- CdZn4S4Se (I-4m2): PBEsol directional harmonic mean hole mass ⟨1/mh*⟩⁻¹ 0.322 m_0, G_VRH 28.83 GPa, Hill Young's modulus EH 76.32 GPa, elastic stiffness coefficient c11 118.6 GPa, elastic stiffness coefficient c12 36.12 GPa
- Mg2InAsN4 (Pmn21): r²SCAN (remark: doubtful) directional harmonic mean hole mass ⟨1/mh*⟩⁻¹ 1.500 m_0
- YMn3AlGa3O12 (R-3): PBEsol (remark: not the ground state) directional harmonic mean hole mass ⟨1/mh*⟩⁻¹ 2.599 m_0, G_VRH 106.8 GPa, Hill Young's modulus EH 274.9 GPa, frequency of the highest optical mode at Γ in the computed cell 656.6 1/cm, maximum site-projected spin moment 3.325 μB, mixing enthalpy with respect to Im-3 YMn3Al4O12 and Im-3 YMn3Ga4O12 2.687 meV/atom
- CsZnInP2 (C2/m): r²SCAN directional harmonic mean hole mass ⟨1/mh*⟩⁻¹ 0.704 m_0
- Fe4Si7Ge (Imm2): HSE06 directional harmonic mean hole mass ⟨1/mh*⟩⁻¹ 0.256 m_0, mixing enthalpy with respect to P42/mnm FeGe2 and P42/mnm FeSi2 8.249 meV/atom
- Mg2Ge2PSbAs2 (C2): mTASK directional harmonic mean hole mass ⟨1/mh*⟩⁻¹ 0.267 m_0
- SnPbGeBr6 (P312): vdW-DF3-opt1 directional harmonic mean hole mass ⟨1/mh*⟩⁻¹ 0.803 m_0, mixing enthalpy with respect to P-31m Pb2GeBr6 and P-31m Sn2GeBr6 0.153 meV/atom
- In2Ga3P5 (Imm2): r²SCAN directional harmonic mean hole mass ⟨1/mh*⟩⁻¹ 0.244 m_0
- Fr2PtH2 (I4/mmm): r2SCAN+SOC directional harmonic mean hole mass ⟨1/mh*⟩⁻¹ 2.670 m_0
- magnesium iodide (P3m1), sheet, 2 layers: r2SCAN+D3(BJ) directional harmonic mean hole mass ⟨1/mh*⟩⁻¹ 0.721 m_0
- Ra2SrPo3 (P-3m1): TM directional harmonic mean hole mass ⟨1/mh*⟩⁻¹ 0.328 m_0
- BiSb5SeTe8 (Cm), sheet, 2 layers: rVV10 directional harmonic mean hole mass ⟨1/mh*⟩⁻¹ 0.213 m_0
- SrGaAlSe4 (P4/nbm): r2SCAN+D3(BJ)-ATM directional harmonic mean hole mass ⟨1/mh*⟩⁻¹ 0.728 m_0
- MgCd2Cl6 (C2/m), sheet, 2 layers: rVV10 directional harmonic mean hole mass ⟨1/mh*⟩⁻¹ 2.966 m_0
- In4GaP4As (I-4m2): PBEsol+D3 directional harmonic mean hole mass ⟨1/mh*⟩⁻¹ 0.110 m_0
- InGa2Al2N5 (I4mm): PBEsol directional harmonic mean hole mass ⟨1/mh*⟩⁻¹ 0.491 m_0, G_VRH 136.2 GPa, Hill Young's modulus EH 336.7 GPa, elastic stiffness coefficient c11 464.2 GPa, elastic stiffness coefficient c12 49.76 GPa
- Li2SnS3 (Cc): PBEsol directional harmonic mean hole mass ⟨1/mh*⟩⁻¹ 0.726 m_0
- In2TeSe (P63mc), sheet, 1 layer: LDA directional harmonic mean hole mass ⟨1/mh*⟩⁻¹ 0.232 m_0
- CuGaO2 (Cmcm): PBEsol (remark: doubtful: two programs disagree under PBEsol) directional harmonic mean hole mass ⟨1/mh*⟩⁻¹ 3.380 m_0
- Cs2AuH5 (I4mm): PBEsol directional harmonic mean hole mass ⟨1/mh*⟩⁻¹ 1.257 m_0, G_VRH 5.06 GPa, Hill Young's modulus EH 13.28 GPa, elastic stiffness coefficient c11 17.86 GPa, elastic stiffness coefficient c12 7.83 GPa
- CdInGaGeN4 (I-4): rSCAN directional harmonic mean hole mass ⟨1/mh*⟩⁻¹ 0.275 m_0, mixing enthalpy with respect to I-42m CdIn2GeN4 and I-42m CdGa2GeN4 -6.531 meV/atom
- Mg2AlGa3O8 (R-3m): SG4 directional harmonic mean hole mass ⟨1/mh*⟩⁻¹ 1.413 m_0, G_VRH 81.85 GPa, Hill Young's modulus EH 213.2 GPa, frequency of the highest optical mode at Γ in the computed cell 692.7 1/cm, mixing enthalpy with respect to Fd-3m MgAl2O4 and Fd-3m MgGa2O4 5.360 meV/atom, Poisson's ratio (Voigt–Reuss–Hill average) 0.302
- AlGa2Si3P3 (Cm): BEEF-vdW directional harmonic mean hole mass ⟨1/mh*⟩⁻¹ 0.292 m_0, mixing enthalpy with respect to R3m AlSiP and R3m GaSiP 1.021 meV/atom
- CsKPtTe2 (Imm2): LDA (remark: doubtful) directional harmonic mean hole mass ⟨1/mh*⟩⁻¹ 0.903 m_0
- Lu3ScC3 (Cc): PBEsol directional harmonic mean hole mass ⟨1/mh*⟩⁻¹ 0.122 m_0, G_VRH 52.98 GPa, Hill Young's modulus EH 136.5 GPa, frequency of the highest optical mode at Γ in the computed cell 564.9 1/cm, mixing enthalpy with respect to I-43d Sc4C3 and I-43d Lu4C3 8.528 meV/atom, Poisson's ratio (Voigt–Reuss–Hill average) 0.289
- Be2H3BO5 (P1): rVV10 (remark: doubtful) directional harmonic mean hole mass ⟨1/mh*⟩⁻¹ 3.403 m_0
- Cs2CeI5Br (Cm): PBEsol (remark: doubtful) directional harmonic mean hole mass ⟨1/mh*⟩⁻¹ 0.991 m_0
- LiSr4Bi3O12 (Im-3m): r²SCAN (remark: doubtful) directional harmonic mean hole mass ⟨1/mh*⟩⁻¹ 1.216 m_0
- InSb5Se4Te5 (Cm), sheet, 2 layers: rVV10 directional harmonic mean hole mass ⟨1/mh*⟩⁻¹ 0.331 m_0
- MoGaO3 (C2/c): HISS (remark: not the ground state; doubtful) directional harmonic mean hole mass ⟨1/mh*⟩⁻¹ 5.201 m_0
- In3Al2B3P8 (P222): r²SCAN directional harmonic mean hole mass ⟨1/mh*⟩⁻¹ 0.261 m_0
- Al3InPAsSb2 (Amm2): OFR2 directional harmonic mean hole mass ⟨1/mh*⟩⁻¹ 0.211 m_0, mixing enthalpy with respect to Amm2 Al4PAsSb2 and Amm2 In4PAsSb2 17.83 meV/atom